T′-neodymium cuprate by HSE (remark: the highest polar mode's) => TO phonon frequency at Γ 521 cm⁻¹